formula	space group	case	method	remark	result
the reaction NbCl5* → NbCl4* + Cl* on Si-terminated NbSi2(10-12)	-	-	RPBE//rev-vdW-DF2	this method puts whole depositions too far uphill	energy change of the surface reaction, each species adsorbed on its own -0.67 eV
AlMe2Cl adsorbed on fluorinated anatase TiO2(001), with 4.7 terminal F per nm²	-	associative (non-dissociative) adsorption at 0.78 nm⁻²	r²SCAN+rVV10	the real surface's reconstruction is left out	shortest bond from adsorbate Cl to surface Ti 2.40 Å; shortest bond from adsorbate Al to surface F 1.80 Å; maximum adsorption-induced Al–Cl bond length change 0.233 Å
TiSi	No. 62	0.2 at.% Si-rich	RPBE + transition-state theory with r²SCAN vibrations	the same calculation in r2SCAN missed its lab check on diffusion in compounds; leaves out a mechanism that could be faster; a lower path may exist	activation energy for net-transport (non-tracer) diffusion of whole formula units along the a axis at 300 °C 3.39 eV; log10 D$_{a}$ of whole formula units (D$_{a}$ in cm²/s, net transport along a, not tracer) at 100 °C -49.1; log10 D$_{a}$ of whole formula units (D$_{a}$ in cm²/s, net transport along a, not tracer) at 300 °C -33.2; log10 D$_{a}$ of whole formula units (D$_{a}$ in cm²/s, net transport along a, not tracer) at 400 °C -28.7
H2 adsorbed on Ru(0001) precovered with 1.3 cymene per nm²	-	1.59 nm² cell, cymene: p-cymene	optB88-vdW//rev-vdW-DF2	the same calculation in rev-vdW-DF2 missed its lab check on clean surfaces; an adsorbed state may be short-lived	E$_{ads}$ (negative if bound) -0.35 eV
anatase-type TiO$_{2}$ containing 1 oxygen vacancy and 2 Ti-site Y for every 16 formula units	-	minimum-energy configuration among those examined, symmetry P1, at zero applied stress, ideal anatase axes ordered a ≤ b	r²SCAN+rVV10	not checked against measurements; the anatase cell is probably only metastable; functionals disagree on whether it's polar; the cell is polar, so this may be a frozen ferroelectric's response; includes local shifts around the defects	ionic polarisation (point-charge model, formal valences) 3.1 μC/cm²
gas-phase dissociation HfEtCl⁻ → HfCl + C2H5⁻	-	-	ωB97M-V//ωB97X-D3(BJ)	not checked against measurements	dissociation energy (T = 0 K) 3.87 eV
argutite (GeO$_{2}$)	-	indium-on-germanium substitution, defect charge -1, conc. 1E20 cm-3, w/o free-carrier scattering, directional avg.	HSE06 (partly with r²SCAN force constants) + T-matrix and Boltzmann transport	the same calculation in r2SCAN missed its lab check on dopants that give free carriers; the defect's scattering is probably a little low	κ$_{L}$ (300 K, defect IFC perturbation only) 45.0 W/mK
a-InGaZnO (In:Ga:Zn = 1:4:1)	-	H atom (of a hydroxyl; nearest O at 1.020 and 1.55 Å; its O has Ga at 1.85 Å (which has 4 O), In at 2.11 Å (5 O)) at interstitial H (charge +1; as a hydroxyl; nearest metals In at 2.4 Å, Ga at 2.5 Å, Ga at 2.6 Å, Ga at 2.8 Å and Ga at 3.0 Å)	r2SCAN	such values missed their lab check, which had only other elements; a learned potential made the glass	²H QCC (C_Q) 0.150 MHz; quadrupolar asymmetry parameter η$_{Q}$ 0.16
the aqueous cleavage of the B-F bond of [B(OH)3-F]⁻ by acid hydrolysis with H3O⁺	-	3 further explicit waters, etchant at 1 mol/L, dissociative path	ωB97M-V/C-PCM//B3LYP-D4	this method missed its lab check	activation free energy at 25 °C (largest rise from the reactants or any earlier minimum) 44.8 kJ/mol; base-10 logarithm of the per-bond Eyring rate in s⁻¹ at 25 °C and an etchant concentration of 1 mol L⁻¹ 5.0
GaN	-	iron at an interstitial site, charge +3, spin 5/2, about C3v symmetry, nucleus: Ga with 4 N at 1.88 to 2.06 Å and 1 Fe at 2.54 Å, 2.54 Å from the atom with the most spin, mean of 3 alike	HSE06	the isotropic part lacks core polarization	principal value of A(⁶⁹Ga) closest to zero -6.89 MHz; middle principal value of A(⁶⁹Ga) by magnitude -6.98 MHz; largest-magnitude principal value of the ⁶⁹Ga hyperfine tensor -8.51 MHz
isolated neutral Li–V diatomic system	-	lowest electronic state found, head-on collision, vs. center-of-mass energy	scalar-relativistic r²SCAN	not checked against measurements; r2SCAN's free V atom has a configuration that isn't the lowest in CCSD(T)	minimum interatomic separation R$_{min}$ in a collision at 1 eV 1.702 Å; minimum interatomic separation R$_{min}$ in a collision at 3 eV 1.446 Å; minimum interatomic separation R$_{min}$ in a collision at 10 eV 1.138 Å; minimum interatomic separation R$_{min}$ in a collision at 30 eV 0.883 Å; minimum interatomic separation R$_{min}$ in a collision at 100 eV 0.622 Å
amorphous-phase Ga$_{2}$O$_{3}$	-	O atom (of a hydroxyl; neighbours Ga at 1.86 Å (which has 4 O), Ga at 1.96 Å (5 O); H at 0.994 Å; 0.99 Å from the defect) at interstitial H (charge +1; as a hydroxyl; nearest metals Ga at 2.4 Å, Ga at 2.5 Å, Ga at 2.6 Å, Ga at 2.7 Å and Ga at 3.2 Å)	HSE06 on r²SCAN geometries	such values missed their lab check; a learned potential made the glass	¹⁷O QCC (C_Q) 6.43 MHz; quadrupolar asymmetry parameter η$_{Q}$ 0.62
Ir(NO)⁻ formation through loss of neutral CO in DEA to gaseous Ir(CO)(NO)	-	-	r²SCAN-D4//ωB97X-D3(BJ)	not checked against measurements	thermodynamic threshold energy at 0 K 1.37 eV
one Na atom on substrate-free graphene with a V$_{6}$ hole (one C6 ring removed) and one H attached to each of its 6 rim atoms	-	-	HSE06+rVV10 on r²SCAN+rVV10 geometries	the same calculation in r2SCAN+rVV10 missed its lab check	depth of the deepest binding site below the free-atom energy (positive if bound) 0.62 eV; transition-state energy relative to the isolated atom, for passage through the sheet 0.59 eV; most favourable site energy, adatom on the perfect sheet taken as zero 0.18 eV; E$_{TS}$ for penetration vs. adatom on the pristine sheet 1.38 eV
amorphous In-Ga-Zn oxide (In:Ga:Zn = 3:2:1)	-	In atom (bonded to 5 O; to 6 O without the defect; 3.09 Å from the defect) at interstitial H (charge +1; as a hydroxyl; nearest metals Ga at 2.4 Å, In at 2.6 Å, In at 2.9 Å, In at 2.9 Å and In at 3.1 Å)	r2SCAN	not checked against measurements; a learned potential made the glass; includes a lasting rearrangement of the glass; without the cell's charged background, about 0.2 eV higher per unit of positive charge; with the core hole its sign may differ	ΔE$_{B}$(In 1s, initial state) with respect to the pristine-film In average -0.05 eV; initial-state chemical shift of the In 1s XPS binding energy from the same atom's defect-free value -0.15 eV
five-coordinate site of GaF$_{3}$(01-12)	-	reaction Ga(NMe2)2* + F* → Ga vacancy + GaF(NMe2)2(g) at a top Ga atom (originally bonded to 5 F), 2.01 nm² surface cell	RPBE//r²SCAN+rVV10	not checked against measurements; a state may be metastable	energy change on desorption of the etch product 1.66 eV
the reaction Mo(CH3)I3* → MoI3* + CH3* on Mo(110)	-	-	harmonic transition-state theory on r²SCAN+rVV10//rev-vdW-DF2	the same calculation in rev-vdW-DF2 missed its lab check on barriers; DFT didn't follow the whole path; the saddle is mainly another motion than the bond's breaking; further bonds break past the saddle	log10 of the forward rate coefficient in s⁻¹ at 200 °C 6.1; log10 of the forward rate coefficient in s⁻¹ at 300 °C 7.2; log10 of the forward rate coefficient in s⁻¹ at 400 °C 7.9
O vacancy decorated with 2 H atoms near the amorphous Al$_{2}$O$_{3}$/amorphous InGa$_{3}$Zn$_{2}$O$_{8}$ interface	-	1.1 Å into the a-InGa$_{3}$Zn$_{2}$O$_{8}$ from interface 1	HSE06	one site in one model; a lower structure may be missing; includes a wider rearrangement of the stack; not checked against measurements	energy released on binding 2 free H atoms at constant charge +2 5.13 eV; total energy gain from adding 2 free H atoms, with the Fermi level at the bottom of the conduction band of amorphous InGa$_{3}$Zn$_{2}$O$_{8}$ 5.13 eV
ZnO	-	pair made of a fluorine-on-oxygen substitution and a zinc monovacancy, charge 0, spin 1/2, about C1 symmetry, nucleus: F with 3 Zn at 2.04 to 2.06 Å, part of the defect, 3.65 Å from the atom with the most spin	PBEsol on HSE06 geometries	in a test radical the isotropic part was over 25% off the all-electron value	Fermi contact hyperfine constant for ¹⁹F -1.24 MHz; anisotropic ¹⁹F hyperfine constant b (A∥ = a + 2b) 1.83 MHz
surface reaction CoI$_{2}$_ads → CoI_ads + I_ads on CoSi(100), Co/Si termination	-	-	harmonic transition-state theory on r²SCAN+rVV10//rev-vdW-DF2	the same calculation in rev-vdW-DF2 missed its lab check on barriers; the energy of spin polarization is rev-vdW-DF2's; the slab's lower magnetic state isn't used	log10 of the forward rate coefficient in s⁻¹ at 200 °C 3.5; log10 of the forward rate coefficient in s⁻¹ at 300 °C 5.1; log10 of the forward rate coefficient in s⁻¹ at 400 °C 6.2; log10 of the site-normalized backward rate constant in s⁻¹ at unit coverages, 300 °C 11.0
bare (111) face of Pt	-	one impact of a neutral 6.8 eV Xe atom, 45° off-normal incidence, aimed along a line 1.59 Å from one top-layer Pt atom and 1.69 Å from another, substrate temperature 0 K, depths relative to the highest substrate atom, negative above it	r²SCAN molecular dynamics	one trajectory, not a mean	projectile's kinetic energy 1.3 fs into the simulation 6.87 eV; projectile's kinetic energy 24 fs into the simulation 6.90 eV; projectile's kinetic energy 44.4 fs into the simulation 6.90 eV; projectile's kinetic energy 64.9 fs into the simulation 6.74 eV; projectile's kinetic energy 85.8 fs into the simulation 6.16 eV; projectile's kinetic energy 108.6 fs into the simulation 4.38 eV
HfO$_{2}$ in the polar orthorhombic Pca2_1 structure with Zr replacing 75% of the cations, the dopants filling adjacent (001) cation planes of the polar phase in turn	-	no applied stress or strain, modeled with a Zr$_{24}$Hf$_{8}$O$_{64}$ cell	LDA	-	mean static k value at fixed strain 23.6; long-axis (a) static dielectric constant, strain-clamped 20.7; strain-clamped static dielectric constant ε$_{bb}$ 26.0; polar-axis (c) static dielectric constant, strain-clamped 24.2
SiC	No. 186	4H polytype, [2-1-10] uniaxial tension, all other stress components zero	r2SCAN	-	smallest silicon–carbon separation at maximum stress between atoms that were neighbours at zero strain 1.86 Å; longest Si-C distance at maximum stress among pairs that are neighbours in the undeformed lattice 2.18 Å
isolated neutral Hf–Pt diatomic system	-	lowest electronic state found, head-on collision, vs. center-of-mass energy	scalar-relativistic CCSD(T)	not checked against measurements	minimum interatomic separation R$_{min}$ in a collision at 300 eV 0.988 Å
sinoite (Si$_{2}$N$_{2}$O)	-	pair made of a carbon-on-nitrogen substitution and a nitrogen monovacancy, charge -1, spin 1/2, about C1 symmetry, nucleus: O with 2 Si at 1.62 to 1.64 Å, 1.64 Å from the atom with the most spin	r²SCAN on HSE06 geometries	-	quadrupolar coupling constant χ of oxygen-17 -5.06 MHz; atomic spin population (Voronoi partitioning) 0.040 electrons
gas-phase dissociative ionization e⁻ + Ru(C6H6)(chd) → Ru(C6H6) + chd⁺ + 2 e⁻	-	chd: 1,3-cyclohexadiene	B2GP-PLYP-D3(BJ)//ωB97X-D3(BJ)	not checked against measurements; the double hybrid and the other functionals disagree	thermodynamic threshold energy at 0 K 12.03 eV
an 8-layer stack of MoS2 in AbA BcB CaC AbA BcB CaC AbA BcB stacking	-	sites lettered from the bottom, anions in capitals	r²SCAN+rVV10	not checked against measurements	average electrostatic potential at the atoms of layer 5 relative to those of layer 4 (layers numbered from the bottom) -57.5 mV; net electron transfer from layer 4 to the overlying layer 5 1.80 ×10¹² cm⁻²; average electrostatic potential at the atoms of layer 6 relative to those of layer 5 (layers numbered from the bottom) -57.4 mV; net electron transfer from layer 5 to the overlying layer 6 1.80 ×10¹² cm⁻²; average electrostatic potential at the atoms of layer 7 relative to those of layer 6 (layers numbered from the bottom) -57.4 mV; net electron transfer from layer 6 to the overlying layer 7 1.79 ×10¹² cm⁻²
ceria (CeO$_{2}$)	No. 225	sodium at an interstitial site, at the chemical-potential limit giving the lowest formation energy, Δμ(Na) = -0.8 eV (elemental reference)	r²SCAN with HSE06 band edges	a lower state may be missing; not checked against measurements	defect formation energy ΔH$_{D}$,q (q = +1, E$_{F}$ = E$_{V}$) -1.42 eV; defect formation energy E^f for a mid-gap Fermi level 0.39 eV
gaseous MoH2F⁺	-	quintet, rearranged, cation of: fluorodihydridomolybdenum	ωB97X-D3(BJ)	-	shortest d(Mo–H) 2.128 Å; distance between Mo and F 1.841 Å
Rh(CH$_{2}$CHCH$_{2}$)(CH$_{2}$CCH$_{2}$)* → Rh(CH$_{2}$CHCH$_{2}$)* + CH$_{2}$CCH$_{2}$* on Si-terminated RhSi(011) (MnP-type, b < a < c)	-	-	RPBE//rev-vdW-DF2	-	forward barrier E$_{a}$,fwd, referenced to the adsorbed reactant 0.82 eV
polar orthorhombic (Pca21) Hf0.5Zr0.5O2 with Ge on 3.12% of the cation sites and Ti on 3.12% of the cation sites	-	stress-free, one quasi-random Hf15Zr15GeTiO64 cell	r2SCAN	not checked against measurements	unit-cell parameter a 5.283 Å; unit-cell dimension along the b axis 5.031 Å; c 5.065 Å
a shorted capacitor of polar (Pca21) HfO2 (001) between Si-ended CoSi2(001) electrodes	-	8 cation planes thick, fluorite-type CoSi2 strained to fit the film, abrupt single-domain model, polarization counted from cubic fluorite, planes counted from the interface that the polarization points away from	r²SCAN+rVV10	not checked against measurements; the electrode is strained by up to 5.6%	avg. cation Bader charge, cation plane no. 1 2.58 e; avg. cation Bader charge, cation plane no. 2 2.66 e; avg. cation Bader charge, cation plane no. 3 2.66 e; avg. cation Bader charge, cation plane no. 4 2.66 e; avg. cation Bader charge, cation plane no. 5 2.66 e; avg. cation Bader charge, cation plane no. 6 2.66 e